Calculations on Cl substituting for Cu at the Σ5 (310)[001] symmetric tilt grain boundary in fcc Cu (one Cl atom per 0.20 nm² of boundary, pulled along its normal at 0 K with the lateral lattice held, 40-site bicrystal 3.6 Å across at its narrowest with boundaries 12 Å apart, strain counted from the clean bicrystal's length) with r2SCAN (remark: not fully relaxed) yield a radius of the largest void, to the nearest nucleus (at 15% strain) of 2.2 Å and a largest lateral slip between neighbouring atoms (at 15% strain) of 1.3 Å.